Calculated properties

Task: estimate the DFT-PBEsol result for a free-standing 2D crystal of GaS.
Answer: electron affinity (EA) 3.76 eV

Q: What does DFT-PBEsol give for WMoC (I-4m2, No. 119) (+1.6% uniaxial strain along [110])?
A: The density of states within about 0.2 eV of the Fermi energy is 0.412 states/eV per atom, the E_strain is 4.269 meV per atom and the tension-positive uniaxial stress is 6.997 GPa.

Q: What does DFT-PBEsol give for tetragonal perovskite PbTiO3 (+0.8% biaxial strain in the (110) plane) (remark: doubtful)?
A: The electron effective mass m* is 0.86 m_0.

Q: What does DFT (LDA) give for Al2S2Se (P-3m1, No. 164) (remark: doubtful: the gap is so narrow that the bands may be inverted)?
A: The harmonic mean of the directional hole effective masses is 0.566 m_0.

Q: What does DFT (r2SCAN) give for Ca3SiSe (P3m1)?
A: The formation energy per atom is -0.95 eV/atom.

Task: estimate the MS2 result for MgHg2ZnSe4 (Pmm2) (on the lattice of MgHg2ZnS4).
Answer: calculated smallest valence-to-conduction band gap at the same k-point 0.732 eV

Task: estimate the optB88-vdW result for CoAg2Cu (P2/m, No. 10) (-1.6% biaxial strain in the (010) plane).
Answer: net magnetic moment μ 0.34 μB per atom

Task: estimate the GFN1-xTB (tight binding) result for SnSi7 (P-4m2, No. 115) (on the lattice of GeSi7).
Answer: B0 100 GPa

Task: estimate the PET-OMat-S (machine-learned potential) result for Ti2AlGaO6 (R3, No. 146) (+3% biaxial strain in the (0001) plane).
Answer: V/N 10.6 A^3/atom

Q: What does DFT-PBEsol give for FeCoNi (Imm2, No. 44) (+1% uniaxial strain along [100])?
A: The a-axis length is 2.466 Å, the b lattice parameter is 3.490 Å, the lattice constant c is 7.456 Å, the ρ_calc is 8.977 g cm⁻³, the ⟨dNN⟩ is 2.466 Å and the shortest Co–X distance (X in the first shell) is 2.466 Å.

Task: estimate the DFT-PBEsol result for Na3VO4 (I-42m) (+1.6% biaxial strain in the (001) plane).
Answer: frequency of the lowest Γ-point optical mode (negative values denote imaginary frequencies) 136.6 cm^-1, mean high-frequency relative permittivity 2.676, static refractive index n(0) averaged over directions 1.636 and refractive index difference ne − no -0.007

Task: estimate the MACE-MPA-0 (machine-learned potential) result for ZrNiGe2 (Pmn21) (-2% biaxial strain in the (010) plane).
Answer: E_strain 6.596 meV per atom and mean biaxial stress (tension positive) -3.264 GPa

Task: estimate the PET-OMat-S (machine-learned potential) result for ZrTa3C4 (C2/m) (+1% biaxial strain in the (001) plane, other dimensions held).
Answer: E_strain 5.014 meV per atom and mean biaxial stress (tension positive) 6.710 GPa

Q: What does DFT-PBE give for Sn2SeTe (R-3m) (+6.75% shear strain between [1-100] and [0001])?
A: The ⟨dNN⟩ is 2.979 Å, the shortest Te–X distance (X in the first shell) is 3.097 Å and the longest Te bond length in the first coordination shell is 3.231 Å.

Q: What does PET-OMAD-S (machine-learned potential) give for Sc2InAlN4 (P2/m, No. 10)?
A: The modulus of rigidity (Hill average) is 120.8 GPa, the modulus of elasticity (Hill average) is 303.4 GPa, the Poisson's ratio (Voigt–Reuss–Hill average) is 0.256, the polycrystalline longitudinal sound velocity is 8.171 km s⁻¹, the polycrystalline shear wave velocity is 4.683 km s⁻¹ and the elastic Debye temperature θD is 699.8 K.

Task: estimate the PET-MAD-S 1.6 (machine-learned potential) result for TaVS5 (Pm, No. 6) (remark: without LO-TO splitting).
Answer: highest Γ-point phonon frequency 410 cm^-1

Task: estimate the rev-vdW-DF2 result for Sn3CdO4 (C2/m) (+3.6% biaxial strain in the (001) plane).
Answer: longest Sn bond length in the first coordination shell 2.514 Å and out-of-plane strain normal to (001) -3.391 %

Task: estimate the DFT-PBE result for WCoAl10 (R-3).
Answer: calculated energy band gap 0.00 eV

Q: What does GFN1-xTB (tight binding) give for GeSi3C3Sn (P3m1) (at 3 GPa)?
A: The V/N is 13.9 A^3/atom.

Task: estimate the LAK result for Na2TiMoO6 (P4/mmm) (remark: doubtful: it includes the strain energy of another functional's geometry).
Answer: formation energy per atom -2.53 eV/atom

Q: What does PET-OMat-S (machine-learned potential) give for Cu2SnPd (P-6m2, No. 187)?
A: The elastic stiffness constant C11 is 97.41 GPa, the elastic stiffness constant C12 is 128.1 GPa, the elastic stiffness constant C13 is 81.72 GPa, the elastic stiffness constant C33 is 148.1 GPa and the elastic stiffness constant C44 is 28.41 GPa.

Task: estimate the PET-OMat-S (machine-learned potential) result for WFe2B4 (Immm, No. 71).
Answer: frequency of the lowest Γ-point optical mode (negative values denote imaginary frequencies) 146.6 cm^-1

Q: What does PBE+D3(BJ) give for Ca3CdCu2O6 (P2/m)?
A: The density of states within about 0.4 eV of the Fermi energy is 0.141 states/eV per atom.

Task: estimate the DFT-PBE result for hexagonal close-packed Al (-2.4% biaxial strain in the (0001) plane) (remark: doubtful).
Answer: E_strain 10.38 meV per atom